[r2SCAN+rVV10] a-SiO2 terminated by OH at an areal density of 4.1 nm⁻², band of the Si-O stretch of OH bonded to Si (mixed with the bend of OH bonded to Si; motion of the slab's own bonds; one mode per cell) at the reacting site after the step O-H* + (O)2MoCl3* → (O)3MoCl2* + HCl (earlier: MoCl5 binds at O-H and loses Cl as HCl, then the grafted group loses Cl as HCl to another O-H), lateral cell size 1.5 nm² (remark: one small patch, and a learned potential made the glass; the product may have lower forms): average length of the stretching bonds = 1.611 Å, longitudinal interatomic force constant (Cartesian IFC) of the bond = 29.5 eV/Å², assigned motion's contribution to the vibrational band = 35 %